First-principles data

With rev-vdW-DF2//r²SCAN+rVV10, we obtain for the reaction RuCpEt(CO)2 → Ru(C5H5)Et(CO)* + CO* (RuCpEt(CO)2 = dicarbonyl(cyclopentadienyl)(ethyl)ruthenium) at a full inhibitor layer of acetylacetone (enol) (bound by Hacac → C5H7O2* + ½ H2; 3.4 per nm²) on clean (100) surface of TiN (surface cell area 1.78 nm²) (remark: not checked against measurements; from a constrained structure, not a true saddle; its electronic state is in doubt) an activation barrier (from the adsorbed state) of 4.33 eV.

With transition-state theory on optB88-vdW//r²SCAN+rVV10, we obtain for the reaction O-H* + HfCl4 → O-HfCl3* + HCl on dried amorphous SiO2, with strained, exposed Si and 1.4 free OH per nm² (1.45 nm² cell, gas at 10 Pa) (remark: r2SCAN+rVV10 missed its lab check on sticking probabilities; a lower path may exist; one patch of a glass that a learned potential made; the slab has a lower form; with estimated vibrations) a log10 of the net rate per site in s⁻¹, ignoring competing reactions (150 °C) of 3.6, a log10 of the net rate per site in s⁻¹, ignoring competing reactions (250 °C) of 3.4, a log10 of the net rate per site in s⁻¹, ignoring competing reactions (350 °C) of 2.8 and a log10 of the net rate per site in s⁻¹, ignoring competing reactions (450 °C) of 2.4.

Calculations on the reaction O-[C3H9Si]* + HfCl4 → O-HfCl3* + [C3H9Si]Cl at a full inhibitor layer of (dimethylamino)trimethylsilane (bound by SiMe3(NMe2) + H* → SiC3H9* + C2H7N; 3.1 per nm²), less one molecule per cell, on hydroxylated monoclinic HfO2(-111), with 2.3 terminal OH and 2.3 bridging OH per nm² (1.31 nm² cell, gas at 10 Pa) with transition-state theory on HSE06-D3(BJ)//r²SCAN+rVV10 (remark: not checked against measurements; the reference layer relaxed to a lower form; with estimated vibrations) yield a log10 of the net rate per site in s⁻¹, ignoring competing reactions (150 °C) of -4.9, a log10 of the net rate per site in s⁻¹, ignoring competing reactions (250 °C) of -1.4 and a log10 of the net rate per site in s⁻¹, ignoring competing reactions (350 °C) of 0.9.

With r²SCAN+rVV10, we obtain for the reaction C8H18O3P* → C8H17* + HO3P* at a full inhibitor layer of octylphosphonic acid (bound by OctPO3H2 → PC8H18O3* + ½ H2; 5.7 per nm²) on pristine Ru(0001) (surface cell area 1.57 nm²) a P-C distance at the transition state (a bond that the reaction breaks) of 2.54 Å and a lower bound on the transition state's imaginary frequency of 815 cm-1.

With transition-state theory on rev-vdW-DF2//r²SCAN+rVV10, we obtain for the reaction SiH(NMe2)3 → Si(NMe2)3* + H* (SiH(NMe2)3 = tris(dimethylamino)silane) at a full inhibitor layer of aniline (bound by aniline → C6H6N* + ½ H2; 2.7 per nm²), less one molecule per cell, on bare W(110) (1.48 nm² cell, gas at 10 Pa) (remark: not checked against measurements; with estimated vibrations) a Arrhenius activation energy of the reaction from the adsorbed state (250 °C) of 0.51 eV, a log10 of the rate constant of the reaction from the adsorbed state in s⁻¹ (250 °C) of 5.4, a log10 of the reverse rate constant in s⁻¹ (250 °C) of 8.8 and a log10 of the reaction probability per collision (250 °C) of -5.0.

Calculations on the reaction Ru(tmm)(CO)3 → Ru(tmm)(CO)2* + CO* (Ru(tmm)(CO)3 = tricarbonyl(trimethylenemethane)ruthenium) at a full inhibitor layer of HCOOH (bound by HCOOH → CHO2* + ½ H2; 6.7 per nm²) on pristine Cu(111) (10 Pa gas pressure, 1.48 nm² cell) with transition-state theory on r²SCAN+rVV10 (remark: not checked against measurements; a lower path may exist; from a constrained structure, not a true saddle; the inhibitors move aside, over an unknown barrier; with estimated vibrations) yield a log10 of the prefactor of the reaction from the adsorbed state in s⁻¹ (250 °C) of 12.6 and a log10 of the rate constant of the reaction from the adsorbed state in s⁻¹ (250 °C) of -3.2.